Computed values

Q: What does DFT (r2SCAN) give for an O atom (bonded to 1 In and 2 Ga; 3.99 Å from the defect) at an O vacancy (charge +2; the missing O was bonded to 2 In and 1 Ga; nearest metals In at 2.2 Å, Ga at 2.3 Å, In at 2.4 Å, In at 3.3 Å and Ga at 3.6 Å) in reduced-density amorphous InGaZnO4 (ρ = 5.53 g cm⁻³) (remark: such values missed their lab check; a learned potential made the glass)?
A: The quadrupole coupling C_Q of ¹⁷O is 5.56 MHz and the field-gradient asymmetry η is 0.28.